Computed values

Formula  System  Functional  Remark  Isotropic ²⁹Si hyperfine parameter A_iso [MHz]  Axial spin-dipolar term b of the ²⁹Si A-tensor (A∥ = a_iso + 2b) [MHz]
4H-SiC  O–Sc complex (O_i–Sc_Si), 4H polytype, charge +1, spin 1, on the quasi-cubic site of Si, about C1 symmetry, nucleus: Si with 4 C at 1.85 to 1.88 Å, 3.76 Å from the atom with the most spin  HSE06  the ground state is unsure; the isotropic part lacks core polarization  13.2  -0.53